First-principles data

Task: estimate the DD-RSH-CAM result for fluorine at an interstitial site (Fᵢ) in silicon carbodiimide nitride (Si₂CN₄) (space group Aea2, No. 41).
Answer: distance from the F atom to its nearest neighbour, N (charge +1) 1.37 Å and distance from the F atom to its nearest neighbour, Si (charge -1) 1.66 Å

Task: estimate the DFT-HSE06 result for fluorine at an interstitial site (Fᵢ) in c-boron nitride.
Answer: distance from the F atom to its nearest neighbour, N (charge +1) 1.35 Å, distance from the F atom to its nearest neighbour, B (charge 0) 1.29 Å and distance from the F atom to its nearest neighbour, B (charge -1) 1.58 Å